Computed values

Sr3As2 (tristrontium diarsenide) in R-3c, no. 167 / HISS / theoretical direct gap Eg,dir: 1.746 eV
NbRuCoGa in F-43m, on the lattice of NbRuCoAl / PET-OMat-S (machine-learned potential) / bulk modulus B0: 202 GPa
Al2PAs in P-4m2 / PBEsol / softest optical mode frequency at q = 0 (negative if unstable): 83.66 cm^-1
Mo1 Se3 Te3 W2 in P3m1, no. 156, 3 GPa / rev-vdW-DF2 / density of states N(E) averaged over approximately EF ± 0.2 eV: 0.363 states/eV per atom
NbMoC2 in P-6 / PBEsol / energy difference ΔE with respect to the P-62m ordered configuration: 1.023 meV/atom
TaMoIr2Co4 in Cmmm / BEEF-vdW / net magnetization: 0.14 μB per atom
Ca3 Cu2 O5 in Immm, no. 71, -0.5% (010) biaxial strain / PET-MAD-S 1.6 (machine-learned potential) / E(ε) − E(0): 0.415 meV/atom / mean in-plane stress σ∥ (positive = tensile): -1.143 GPa
Cl1 Mn1 O3 in Cmc21, no. 36 / HISS / theoretical direct gap Eg,dir: 3.725 eV
C18H4Cl4As4S4 in P-1, no. 2, uniaxial ε_[001] = +3%, ε⊥ = 0 / r2SCAN+D4 (remark: doubtful) / electron band mass: 3.41 m₀
ordered Cd0.8Hg0.2O in C2/m, no. 12, +3.6% (001) biaxial strain / r2SCAN / length of lattice vector a: 11.57 Å / lattice parameter b: 3.483 Å / lattice parameter c: 8.163 Å / ρ: 8.729 g/cm^3 / nearest-neighbor distance averaged over all atoms: 2.291 Å / d_min(Hg–first shell): 2.294 Å
Al3 Fe1 Zr2 in P63/mmc, no. 194 / SOGGA11 (remark: not the ground state; doubtful) / maximum local spin moment: 0.477 Bohr magnetons
F6 Mo1 Pb1 in P312, no. 149 / LDA / maximum local spin moment: 1.625 Bohr magnetons
LaScOTe2 in P4/nmm / PBEsol / density of states N(E) averaged over approximately EF ± 0.2 eV: 0.270 states/eV per atom
β-beryllium monoxide / HSE06 / theoretical direct gap Eg,dir: 9.222 eV / hole effective mass (harmonic mean over directions): 1.119 m₀; vs observed: BeO (P63mc): band gap = 10.6 eV
Mn1 O3 Sr2 in C2/c, no. 15, +2% (001) biaxial strain / r2SCAN (remark: not the ground state) / net magnetization: 0.83 μB per atom
Cu1 La2 Mn1 Si4 in Amm2, no. 38 / r2SCAN / net magnetization: 0.39 μB per atom